DFT results

crystal & case & functional & remark & result \\
\hline
(0001) surface of β-Si3N4 bearing 6.0 OH and 6.0 NH per square nanometer & band of the symmetric Hf-N stretch of N bonded to two C and Hf (mixed with the rock of CH3 bonded to N; symmetric N-C stretch of CH3 bonded to N; one mode per cell) at the reacting site after the step O-H* + Hf(NMe2)4 → O-Hf(NMe2)3* + HNMe2, cell area 1.5 nm² & GGA-PBEsol & not checked against measurements; the product may have lower forms; less sure, as it couples to atoms that were held; rough, from few k-points & IR intensity per cell summed over both in-plane directions 16 km/mol \\
gas-phase protolysis Si(CH3)3(N(CH3)2) + HBr → SiBr(CH3)2(N(CH3)2) + CH4 & - & transition-state theory with Eckart tunneling on PW6B95-D3(BJ)//ωB97X-D3(BJ) & the same calculation in ωB97M-V missed its lab check on rates & log10 of the high-pressure-limit rate constant (cm³ molecule⁻¹ s⁻¹) at 100 °C -29.0; log10 of the high-pressure-limit rate constant (cm³ molecule⁻¹ s⁻¹) at 200 °C -25.9; log10 of the high-pressure-limit rate constant (cm³ molecule⁻¹ s⁻¹) at 300 °C -23.8; log10 of the high-pressure-limit rate constant (cm³ molecule⁻¹ s⁻¹) at 400 °C -22.3 \\
removal of CO from gaseous Mn(NH2)(CO)3 to leave Mn(NH2)(CO)2 & - & B2GP-PLYP-D3(BJ)//ωB97X-D3(BJ) & not checked against measurements; a ground state's spin is unsure; spin-contaminated & BDE at 0 K 2.26 eV \\
the aqueous oxidation of the Ge-Ge bond of Ge(OGeH3)2(GeH3)-GeH3 (a cluster model of germanium under its native oxide) by peracetic acid & 3 further explicit waters, etchant at 1 mol/L, multistep oxidation & PBE0-D3(BJ)/SMD//B3LYP-D4 & this method missed its lab check; ωB97M-V's barriers for Ge and SiGe are far above those from measured etch rates & free energy of activation ΔG_act (25 °C, max. rise from reactants or any prior minimum) 87.3 kJ/mol; base-10 logarithm of the per-bond Eyring rate in s⁻¹ at 25 °C and an etchant concentration of 1 mol L⁻¹ -2.5 \\
AlFI2_ads → AlFI_ads + I_ads on aluminum-terminated NiAl(100) & - & harmonic transition-state theory on RPBE//rev-vdW-DF2 & no saddle, as the path falls straight to the products & log₁₀ of the forward rate constant kf (s⁻¹) at 200 °C 13.0; log₁₀ of the forward rate constant kf (s⁻¹) at 300 °C 13.0; log₁₀ of the forward rate constant kf (s⁻¹) at 400 °C 12.9; log10 of the reverse rate constant in s⁻¹ at 300 °C, per site at unit coverages 10.8; log10 of the reaction probability per incident gas molecule at 300 °C 0.0 \\
α-quartz SiO2 & S-on-O substitution paired with a Hf-on-Si substitution, charge +1, spin 1/2, about C1 symmetry, nucleus: O with 2 Si at 1.60 to 1.62 Å, 3.05 Å from the atom with the most spin, the higher in isotropic coupling's size of 2 such & HSE06 hybrid DFT & - & smallest-magnitude principal value of the ¹⁷O hyperfine tensor -0.04 MHz; intermediate-magnitude principal value of the ¹⁷O hyperfine tensor -0.16 MHz; ¹⁷O principal hyperfine coupling constant (largest in magnitude) -6.56 MHz; A_iso^core(¹⁷O) 1.56 MHz \\
the reaction CO* → C* + O* on Ir(100) & - & harmonic transition-state theory on RPBE//rev-vdW-DF2 & - & log₁₀ of the forward rate constant kf (s⁻¹) at 200 °C -14.2; log₁₀ of the forward rate constant kf (s⁻¹) at 300 °C -9.7; log₁₀ of the forward rate constant kf (s⁻¹) at 400 °C -6.5; log10 of the reverse rate constant in s⁻¹ at 300 °C, per site at unit coverages 0.1; log10 of the reaction probability per incident gas molecule at 300 °C -9.4 \\
H transfer to the surface, BH2OC(CF3)(CHC(CF3)(O))* → BHOC(CF3)(CHC(CF3)(O))* + H*, on Rh(100) & - & RPBE//rev-vdW-DF2 & a lower, chelated state may have been missed & forward barrier Ea,fwd, referenced to the adsorbed reactant 0.01 eV \\
[Cu(C2H4NO2)3]− in water & distorted square pyramidal, doublet, ligand bound by 3 amine N and 2 carboxyl O; ligand, in any protonation state: glycinate & B3LYP-D4/C-PCM with no outer waters & - & highest ν_harm 3553 1/cm \\
Si0.5Ge0.5(100)(2×1) with two Cl per dimer (one on each atom) & etch step (*Ge)2SiCl2 + H(g) → (*Ge)SiHCl2 + *Ge• (H• breaking the Si-Ge back bond, from the Si side; once the site has reacted with 1 Cl2), initial bond lengths of one Si at the site: Si–Cl 2.03, 2.09 Å and Si–Ge 2.37, 2.43 Å, 2.43 Å bond cleaved, 1.22 nm² cell & r2SCAN+rVV10 & this method missed its lab check on barriers; a lower path may exist; for an etchant aimed at that atom, though a free one may go elsewhere; includes the strain of a crowded layer; one random arrangement of the alloy; semilocal DFT tends to lower or remove radicals' barriers; the saddle may be that of another motion & ΔE‡ relative to the adsorbed reactants 0.03 eV; TS energy relative to isolated reactants -0.04 eV; backward barrier 1.63 eV; overall activation barrier ΔE‡ (largest uphill difference between any state and a subsequent one) 0.03 eV \\
gaseous Ru(CH3C(O)O)Cp & - & ωB97X-D3(BJ) & - & electric dipole magnitude 0.62 D \\
RuO(OH)* dissociation into RuO* and OH* on the Al/Ru-terminated RuAl(110) surface & - & r2SCAN+rVV10//rev-vdW-DF2 & this method puts whole depositions too far uphill; the slab's lower magnetic state isn't used & ΔE of reaction with adsorbates at infinite separation 0.33 eV \\
clean α-Al2O3(0001) & C atom (bonded to 2 H, and to O and Al of the surface) of intact adsorbed CH2, adsorbate coverage of 0.73 per nm² & HSE06 ΔSCF on r2SCAN+rVV10 geometries & - & binding energy Eb of the carbon 1s level with respect to the vacuum level of the surface without adsorbates (calibrated to one measured line) 289.80 eV \\
single Mo adatom on the Al(111) surface alloy with 25 at.% Ru in the outermost layer & - & r2SCAN+rVV10 & not checked against measurements; the adatom is metastable, as it's lower once it enters or rearranges the surface; a lower route may have been missed; the adatom is partly embedded, or the surface buckles under it; functionals disagree on its spin; the added element's arrangement is assumed & surface exchange barrier 0.678 eV \\
reaction MoCp2Cl2(g) + 6 HCHO(g) → Mo(s) + 5 C2H2(g) + 6 CO(g) + 5 H2(g) + 2 HCl(g) & - & rev-vdW-DF2 & this method missed its lab check, putting depositions too far uphill & reaction energy without zero-point or thermal corrections 14.21 eV; Gibbs free energy change at 200 °C for gaseous reactants and products each at 1 bar 4.99 eV; Gibbs free energy change at 300 °C for gaseous reactants and products each at 1 bar 3.39 eV; Gibbs free energy change at 400 °C for gaseous reactants and products each at 1 bar 1.77 eV \\
gas-phase dissociative ionization e⁻ + YCl3(PMe3) → YCl3⁺ + PMe3 + 2 e⁻ & - & r2SCAN-D4//ωB97X-D3(BJ) & not checked against measurements & thermochemical threshold at 0 K 11.81 eV \\
P diffusing outward at the Si/Ti-terminated (131) surface of TiSi2 in the C54 structure & lattice labelled with a < b < c, θ = 1.4 P atoms nm⁻², segregation from the preferred site no more than 2.15 Å deep to the preferred surface site & rev-vdW-DF2 & not checked against measurements; a host atom moved far off its site; metastable, as a structure with a displaced host atom lies over 1 eV lower; the saddle leads to a state with a displaced host atom; not the effective barrier, as the route passes a lower minimum that would trap the atom & ETS − EIS without zero-point energy 0.19 eV \\
Si-I & substitutional Pt paired with substitutional Ga, lowest formation energy configuration for each q & HSE06 hybrid DFT & the spin is unsure & ΔV_rel (q = -1, EF = EV) 1.4 Å3; relaxation volume in charge state -1 with the Fermi level at the conduction band minimum 4.3 Å3; minimum dE_f/dε over defect orientations for biaxial tensile strain in the (001) plane, q = -1, EF at the VBM -91 meV/%; max. slope of formation energy vs. (001) biaxial tensile strain across orientational variants of the defect, q = -1, EF = VBM 29 meV/%; strain derivative of the defect formation energy for uniaxial stress along [110] (tensile strain positive), charge state -1, EF at the VBM, minimum over defect orientations -139 meV/%; formation energy change per unit tensile strain under [110] uniaxial stress, highest value over orientations, q = -1, EF at the valence band maximum 54 meV/% \\
orthorhombic YF3 & P in an interstitial position & DD-RSH-CAM & a lower state may be missing; this method missed its lab check on levels & ZPL (h⁺ capture at q = 0) 7.93 eV; Franck–Condon relaxation energy on hole trapping by the 0 charge state 2.47 eV; avg. phonon energy (h⁺ capture at q = 0) 39 meV; lower-bound estimate of the Huang–Rhys parameter S for hole trapping in charge state 0 62.9; crossing-point barrier for nonradiative multiphonon hole capture by the center in charge state 0 3.02 eV; peak photon energy emitted if hole capture by the 0 charge state is radiative 5.46 eV \\
the first transition state in the aqueous cleavage of the Si-N bond of Si(NH2)2(OH)-NH2 (a cluster model of silicon nitride) by H2F3⁻ & 3 further explicit waters, etchant at 1 mol/L, associative path; at this point: Si-F forms & B3LYP-D4/C-PCM & - & silicon–nitrogen separation along the bond to the leaving group 1.719 angstrom; magnitude of the imaginary wavenumber 137 1/cm; forming Si–F bond distance 2.430 angstrom; angle between the incoming and leaving groups at the reaction center 78 deg \\
gas-phase ligand-exchange reaction RuOF4 + Zn(C2H5)2 → RuO(C2H5)F3 + Zn(C2H5)F & - & ωB97X-D3(BJ) (ωB97X-V for some structures) & - & activation entropy ΔS‡ at 298 K and 1 bar for the singlet pathway from isolated reactants -175.9 J/(mol K); ZPE(TS) − ΣZPE(isolated reactants) for the singlet path 0.7 kJ/mol \\
surface-hydroxylated m-HfO2(001) (7.6 OH_br/nm²) & C atom (bonded to 3 H and C) of intact adsorbed acetic acid, adsorbate coverage of 0.95 per nm² & r2SCAN+rVV10 & at best metastable, as a reacted form is lower & d(C–H) 1.09 angstrom; r(C-C) 1.49 angstrom; height relative to the topmost heavy atom of the surface before adsorption 3.1 angstrom \\
shorted metal-ferroelectric-metal structure of Pca2_1 HfO2(001) with Mo(110) as top and bottom electrodes & body-centred cubic Mo strained onto a film of 10 cation planes, atomically abrupt contacts, single-domain state, zero of polarisation at cubic fluorite & LDA on r2SCAN+rVV10 geometries & the same calculation in r2SCAN+rVV10 missed its lab check; includes any change in the interface's bonding & electron barrier with polarization pointing away from the electrode minus that with it pointing toward the electrode -0.42 eV \\
bare Pd(111) & O atom (bonded to H and C, and to Pd of the surface) of intact adsorbed MeOH, coverage 0.95 per nm² & r2SCAN ΔSCF on r2SCAN+rVV10 geometries & not checked against measurements & core-level O 1s binding-energy shift (relative to O bonded to H and C in gaseous MeOH, after adding the adsorbate-free surface's work function) -1.21 eV; initial-state part of the O 1s shift (relative to O bonded to H and C in gaseous MeOH, after adding the adsorbate-free surface's work function) 2.10 eV; final-state (screening) part of the O 1s shift (relative to O bonded to H and C in gaseous MeOH, after adding the adsorbate-free surface's work function) -3.31 eV \\